{"formula": "ordered AlP0.5Sb0.5", "sg": "R3m, rhombohedral", "case": "neutral Al_Sb center, 28-atom supercell, referenced to the pure elements", "xc": "PET-OMat-S (machine-learned potential)", "defect formation energy [eV]": 1.98}
{"formula": "cubic CdS", "sg": "F-43m, cubic", "case": "neutral Cd_i center, Cd-rich limit, 32-atom supercell", "xc": "TPSS", "remark": "doubtful: it includes the strain energy of another functional's geometry", "defect formation energy [eV]": 2.51}
{"formula": "Mg2O3Zn", "sg": "P2/m, monoclinic", "case": "neutral Zn_Mg center (site 3 of 3), 48-atom supercell, referenced to the pure elements", "xc": "SevenNet-0 (machine-learned potential)", "defect formation energy [eV]": 2.76}
{"formula": "ordered Hf0.5Zr0.5GeO4", "sg": "I-4, tetragonal", "case": "neutral V_Ge center (site 1 of 2), 24-atom supercell, referenced to the pure elements", "xc": "vdW-DF-C09", "remark": "doubtful: it includes the strain energy of another functional's geometry", "defect formation energy [eV]": 10.80}
{"formula": "Al2AsInP2", "sg": "P3m1, trigonal", "case": "neutral As_Al center (next to 3 As and 1 P), 54-atom supercell, referenced to the pure elements", "xc": "LDA", "remark": "doubtful: it includes the strain energy of another functional's geometry", "defect formation energy [eV]": 2.29}
{"formula": "ordered CuMnAs0.5Sb0.5", "sg": "P4mm, tetragonal", "case": "neutral V_As center, 24-atom supercell, referenced to the pure elements", "xc": "SevenNet-l3i5 (machine-learned potential)", "defect formation energy [eV]": 1.25}
{"formula": "ordered Sn0.125Si0.875", "sg": "R3, rhombohedral", "case": "neutral V_Si center (next to 3 Si), Si-rich limit, 32-atom supercell", "xc": "PBE", "remark": "doubtful: it includes the strain energy of another functional's geometry", "defect formation energy [eV]": 0.70}
{"formula": "Pb4S5Sn", "sg": "Immm, orthorhombic", "case": "neutral V_S center (site 3 of 3), 30-atom supercell, referenced to the pure elements", "xc": "r²SCAN", "defect formation energy [eV]": 2.34}
{"formula": "spinel In2MnO4", "case": "neutral In_Mn center, 28-atom supercell, referenced to the pure elements", "xc": "PBEsol", "remark": "doubtful", "defect formation energy [eV]": 0.19}
{"formula": "AlO4Ta", "sg": "P2/c, monoclinic", "case": "neutral Ta_Al center, 24-atom supercell, referenced to the pure elements", "xc": "MACE-MPA-0 (machine-learned potential)", "defect formation energy [eV]": 1.58}
{"formula": "TaNbC2", "sg": "P-6m2", "case": "neutral Ta vacancy, 36-atom cell, from the pure elements", "xc": "AM05", "remark": "doubtful: it includes the strain energy of another functional's geometry", "defect formation energy [eV]": 4.62}
{"formula": "Suzuki-type Cl8Li6Mg", "sg": "Fm-3m, cubic", "case": "neutral V_Cl center (6-fold site), 30-atom supercell, referenced to the pure elements", "xc": "MACE-MPA-0 (machine-learned potential)", "defect formation energy [eV]": 3.38}